DFT results

At the PBEsol on r²SCAN+rVV10 geometries level, a slab model of the orthorhombic Pca21 Hf0.5Zr0.5O2 (011) surface (free-standing, 12 cation layers) ([001] polar axis, Hf and Zr on alternating atomic planes, adsorption of 3 H2O per face plus transfer of 1 H⁺ from the positive to the negative face in each 37 Å² cell) (remark: not checked against measurements) shows an E_surf (mean of both faces, relative to the crystal and free H2O at 0 K) of -0.24 J m-2, a ΔE vs. bulk m-phase (P21/c) and free H2O at 0 K of 9.1 meV per cation and an energy of the parent bulk crystal relative to the bulk monoclinic (P21/c) phase of 55.2 meV per cation.
According to PBEsol on r²SCAN+rVV10 geometries, a slab model of the orthorhombic Pca21 ZrO2 (010) surface (free-standing, 6 cation layers) (polar axis along c, 4 H2O adsorbed on each surface per 27 Å² cell) (remark: the same calculation in r2SCAN+rVV10 missed its lab check) has an E_surf (mean of both faces, relative to the crystal and free H2O at 0 K) of -1.00 J m-2 and a ΔE_ads per H2O vs. the bare slab (exothermic if negative) of -1.133 eV.
At the r²SCAN on r²SCAN+rVV10 geometries level, an isolated slab with 6 metal-atom layers built from bulk antipolar Pbca HfO2 in the (010) orientation (hkl in the 10.0 × 5.2 × 5.0 Å cell setting, 5 H2O/50 Å² adsorbed on each face) (remark: the same calculation in r2SCAN+rVV10 missed its lab check) shows an E_surf (mean of both faces, relative to the crystal and free H2O at 0 K) of -0.30 J m-2 and a ΔE_ads per H2O vs. the bare slab (exothermic if negative) of -1.413 eV.